When Sc on Al's site next to Zr on Al's site in wurtzite AlN (P63mc) (in its lowest form at each charge) is calculated with HSE06 (remark: not checked against measurements), the relaxation volume (charge 0) is 17.1 Å³, the slope of the formation energy with tensile biaxial strain in the (001) plane (charge 0) is -376 meV/%, the slope of the formation energy with tensile strain under uniaxial stress along [100] (charge 0, minimum over orientations) is -153 meV/% and the slope of the formation energy with tensile strain under uniaxial stress along [100] (charge 0, maximum over orientations) is -110 meV/%.
We ran HSE06 on a calcium-for-hafnium substitution paired with a nitrogen-for-oxygen substitution in baddeleyite-type HfO<sub>2</sub> (ground-state structure at each charge state q) (remark: not checked against measurements) and found that its relaxation volume (charge 0) is 6.4 Å³.
When Y on Ge's site next to interstitial H in alpha-quartz GeO2 (P3121) (in its lowest form at each charge) is calculated with DD-r2SCAN (remark: not checked against measurements), the relaxation volume (charge 0) is 21.5 Å³, the slope of the formation energy with tensile biaxial strain in the (001) plane (charge 0) is -82 meV/%, the slope of the formation energy with tensile strain under uniaxial stress along [100] (charge 0, minimum over orientations) is -70 meV/% and the slope of the formation energy with tensile strain under uniaxial stress along [100] (charge 0, maximum over orientations) is 32 meV/%.
We ran HSE06 on a beryllium-for-gallium substitution paired with a calcium-for-gallium substitution in monoclinic Ga<sub>2</sub>O<sub>3</sub> (ground-state structure at each charge state q) (remark: the pair may not be bound; not checked against measurements) and found that its relaxation volume (charge -2, Fermi level at the valence band top) is 6.0 Å³, its relaxation volume (charge -2, Fermi level at the conduction band bottom) is -8.8 Å³, its slope of the formation energy with tensile biaxial strain in the (001) plane (charge -2, Fermi level at the valence band top) is -122 meV/% and its slope of the formation energy with tensile strain under uniaxial stress along [100] (charge -2, Fermi level at the valence band top) is -40 meV/%.
We ran HSEsol on a magnesium-for-aluminum substitution paired with a silicon-for-aluminum substitution in rhombohedral LaAlO<sub>3</sub> (ground-state structure at each charge state q) (remark: rough, as the host's stress is far from linear; not checked against measurements) and found that its relaxation volume (charge +1, Fermi level at the valence band top) is 2.7 Å³ and its relaxation volume (charge +1, Fermi level at the conduction band bottom) is 0.9 Å³.
We ran HSE06 on a tin-for-gallium substitution paired with fluorine in an interstitial position in wurtzite GaN (P6<sub>3</sub>mc) (ground-state structure at each charge state q) (remark: not checked against measurements) and found that its relaxation volume (charge +1, Fermi level at the valence band top) is 17.2 Å³, its relaxation volume (charge +1, Fermi level at the conduction band bottom) is 23.3 Å³, its slope of the formation energy with tensile biaxial strain in the (001) plane (charge +1, Fermi level at the valence band top) is -259 meV/%, its slope of the formation energy with tensile strain under uniaxial stress along [100] (charge +1, Fermi level at the valence band top, minimum over orientations) is -103 meV/% and its slope of the formation energy with tensile strain under uniaxial stress along [100] (charge +1, Fermi level at the valence band top, maximum over orientations) is -80 meV/%.
When Zn on Si's site next to interstitial F in diamond cubic Si (Fd-3m) (in its lowest form at each charge) is calculated with r²SCAN, the relaxation volume (charge -1, Fermi level at the valence band top) is 14.6 Å³, the relaxation volume (charge -1, Fermi level at the conduction band bottom) is 17.4 Å³, the slope of the formation energy with tensile biaxial strain in the (001) plane (charge -1, Fermi level at the valence band top, minimum over orientations) is -121 meV/%, the slope of the formation energy with tensile biaxial strain in the (001) plane (charge -1, Fermi level at the valence band top, maximum over orientations) is -107 meV/%, the slope of the formation energy with tensile strain under uniaxial stress along [110] (charge -1, Fermi level at the valence band top, minimum over orientations) is -96 meV/% and the slope of the formation energy with tensile strain under uniaxial stress along [110] (charge -1, Fermi level at the valence band top, maximum over orientations) is -19 meV/%.
We ran DD-r2SCAN on Y on Al's site next to interstitial H in α-Al2O3 (R-3c) (in its lowest form at each charge) (remark: not checked against measurements) and found that its relaxation volume (charge +1, Fermi level at the valence band top) is 15.7 Å³, its relaxation volume (charge +1, Fermi level at the conduction band bottom) is 23.8 Å³, its slope of the formation energy with tensile biaxial strain in the (001) plane (charge +1, Fermi level at the valence band top) is -420 meV/%, its slope of the formation energy with tensile strain under uniaxial stress along [100] (charge +1, Fermi level at the valence band top, minimum over orientations) is -170 meV/% and its slope of the formation energy with tensile strain under uniaxial stress along [100] (charge +1, Fermi level at the valence band top, maximum over orientations) is -120 meV/%.